Calculated properties

Calculations on a neutral Ru vacancy in Ru2GaP (P4/mmm) (32-atom cell) with PBEsol (remark: doubtful: the average over energy may be far from the value at the Fermi level itself, and can even change the other way) yield a density of states within about 0.4 eV of the Fermi level of 0.326 states/eV per atom.
Calculations on the neutral Al vacancy ($\mathrm{V_{Al}}$) (site 4 of 4) in CaMg$_{3}$Al$_{8}$ (P3m1) (36-atom cell) with PBEsol yield a density of states within about 0.4 eV of the Fermi level of 0.446 states/eV per atom.
Calculations on a neutral interstitial H atom ($\mathrm{H_{i}}$) in NbTi$_{2}$C$_{3}$ (P$\bar{3}$m1) (24-atom cell) with r2SCAN yield a density of states within about 0.4 eV of the Fermi level of 0.254 states/eV per atom.
With r2SCAN, we obtain for a S-on-Se substitution ($\mathrm{S_{Se}}$) (3-fold site) in Cr$_{4}$SbSe$_{8}$ (R$\bar{3}$m) (1 in 16) a density of states within about 0.4 eV of the Fermi level of 0.348 states/eV per atom, a spin polarisation near the Fermi level of 77.86 %, a net spin moment of the cell of 22.16 μB and a largest spin moment on one atom of 3.258 μB.
With r²SCAN+SOC, we obtain for a Cr-on-W substitution ($\mathrm{Cr_{W}}$) in W$_{3}$Ag (Pm$\bar{3}$m) (1 in 24) a density of states within about 0.4 eV of the Fermi level of 0.592 states/eV per atom.
With HSE06, we obtain for La$_{3}$Ag$_{3}$In (P$\bar{1}$) a density of states within about 0.4 eV of the Fermi level of 0.835 states/eV per atom.
Calculations on ScRuCo$_{2}$C (P4/mmm) with r²SCAN+SOC yield a density of states within about 0.4 eV of the Fermi level of 0.414 states/eV per atom, a largest spin moment on one atom of 1.013 μB and a largest orbital moment on one atom, in size of 0.013 μB.
With HSE06, we obtain for a Sn-on-vanadium substitution ($\mathrm{Sn_{V}}$) in V$_{3}$W$_{5}$ (Im$\bar{3}$m) (1 in 12) a density of states within about 0.4 eV of the Fermi level of 0.543 states/eV per atom.
With r2SCAN, we obtain for HfZr$_{4}$In (P2/m) a density of states within about 0.4 eV of the Fermi level of 1.077 states/eV per atom, a shear modulus (Hill average) of 40.07 GPa, a Young's modulus (Hill average) of 105.9 GPa, a Poisson's ratio (Hill average) of 0.321, a longitudinal speed of sound in a polycrystal of 4.344 km/s and a transverse speed of sound in a polycrystal of 2.230 km/s.
With r²SCAN+rVV10, we obtain for Bi substituting for Sn in Hf6MnSn2 (P-62m) (1 in 6) a density of states within about 0.4 eV of the Fermi level of 0.813 states/eV per atom.
Calculations on a Be-on-Si substitution ($\mathrm{Be_{Si}}$) in Y$_{5}$Si$_{3}$ (P6$_{3}$/mcm) (1 in 18) with r²SCAN+SOC yield a density of states within about 0.4 eV of the Fermi level of 0.599 states/eV per atom.
With HSE06, we obtain for Zr$_{2}$IrPtSi$_{2}$ (Pmn2$_{1}$) a density of states within about 0.4 eV of the Fermi level of 0.362 states/eV per atom.
Calculations on the neutral Ti vacancy ($\mathrm{V_{Ti}}$) (12-fold site) in Ti$_{5}$Te$_{4}$ (I4/m) (27-atom cell) with PBEsol yield a density of states within about 0.4 eV of the Fermi level of 0.824 states/eV per atom.
With LDA, we obtain for a Nb-on-Ta substitution ($\mathrm{Nb_{Ta}}$) (site 2 of 2) in 6R-tantalum disulphide (1 in 8) a density of states within about 0.4 eV of the Fermi level of 0.538 states/eV per atom.
Calculations on a Pd-on-Au substitution ($\mathrm{Pd_{Au}}$) (site 1 of 3) in La$_{2}$Au$_{4}$Al$_{3}$Si (P$\bar{4}$m2) (1 in 16) with r²SCAN+D3(BJ)-ATM+SOC yield a density of states within about 0.4 eV of the Fermi level of 0.465 states/eV per atom.
Calculations on HfTi$_{3}$Ni$_{3}$Si$_{5}$ (Pm) with r²SCAN+SOC yield a density of states within about 0.4 eV of the Fermi level of 0.626 states/eV per atom.
Calculations on BaCaRuAlO6 (F-43m) with LDA (VWN) (remark: not the ground state) yield a density of states within about 0.4 eV of the Fermi level of 0.430 states/eV per atom, a spin polarisation near the Fermi level of 0.39 % and a largest spin moment on one atom of 1.041 μB.
With AM05, we obtain for Fe$_{5}$Pt$_{4}$Ni$_{7}$ (Pmmm) a density of states within about 0.4 eV of the Fermi level of 0.946 states/eV per atom, a spin polarisation near the Fermi level of -53.36 % and a largest spin moment on one atom of 3.000 μB.
With r²SCAN+SOC, we obtain for a Ru-on-Rh substitution ($\mathrm{Ru_{Rh}}$) (next to 8 Mg and 4 Rh) in Mg$_{2}$WRh$_{3}$ (P4/mmm) (1 in 12) a density of states within about 0.4 eV of the Fermi level of 0.665 states/eV per atom.
Calculations on La$_{2}$Rh$_{4}$AlGe$_{3}$ (P$\bar{4}$m2) with N12 yield a density of states within about 0.4 eV of the Fermi level of 0.672 states/eV per atom.
With r2SCAN, we obtain for RuPdGa2 (Fm-3m) a density of states within about 0.4 eV of the Fermi level of 0.420 states/eV per atom.
Calculations on a Zn-on-Pt substitution ($\mathrm{Zn_{Pt}}$) in LaPtCu$_{4}$ (F$\bar{4}$3m) (1 in 4) with HSE06 yield a density of states within about 0.4 eV of the Fermi level of 0.383 states/eV per atom.
With r²SCAN+rVV10, we obtain for a neutral Ni vacancy in Rh4Ni (I4/mmm) (25-atom cell) a density of states within about 0.4 eV of the Fermi level of 1.405 states/eV per atom.
Calculations on a W-on-Ta substitution ($\mathrm{W_{Ta}}$) (site 3 of 3) in Ta$_{5}$V$_{2}$C$_{7}$ (R$\bar{3}$m) (20% W) with LDA yield a density of states within about 0.4 eV of the Fermi level of 0.430 states/eV per atom.
With PBEsol, we obtain for Ta$_{2}$NbW$_{5}$ (P2/m) a density of states within about 0.4 eV of the Fermi level of 0.546 states/eV per atom, a shear modulus (Hill average) of 111.0 GPa, a Young's modulus (Hill average) of 293.6 GPa and a Poisson's ratio (Hill average) of 0.323.
Calculations on a neutral Al antisite on the Mn site ($\mathrm{Al_{Mn}}$) in LaMn$_{4}$Al$_{8}$ (I4/mmm) (26-atom cell) with PBEsol (remark: not the ground state) yield a density of states within about 0.4 eV of the Fermi level of 0.687 states/eV per atom, a spin polarisation near the Fermi level of -13.80 %, a net spin moment of the cell of 13.14 μB and a largest spin moment on one atom of 2.091 μB.
With r2SCAN, we obtain for Si substituting for Ge in Sr2NiGe (R3m) (1 in 7) a density of states within about 0.4 eV of the Fermi level of 0.819 states/eV per atom.
Calculations on HfGaAlTl (F222) with r2SCAN yield a density of states within about 0.4 eV of the Fermi level of 0.262 states/eV per atom and an energy of mixing from HfGaAl2 and HfGaTl2 in the I4/mmm structure of 23.04 meV/atom.
With rev-vdW-DF2, we obtain for PdNb$_{2}$Te$_{4}$Se$_{2}$ (Cm) a density of states within about 0.4 eV of the Fermi level of 0.287 states/eV per atom.
Calculations on a neutral O interstitial in Ti2InGa (P4/mmm) (32-atom cell) with PBEsol yield a density of states within about 0.4 eV of the Fermi level of 0.732 states/eV per atom.
Calculations on the neutral Sb vacancy ($\mathrm{V_{Sb}}$) in Ag$_{6}$SnSb (P4/mmm) (32-atom cell) with PBEsol yield a density of states within about 0.4 eV of the Fermi level of 0.296 states/eV per atom.
Calculations on Pt$_{5}$Cu$_{3}$ (P1) with r²SCAN+rVV10 yield a density of states within about 0.4 eV of the Fermi level of 0.807 states/eV per atom.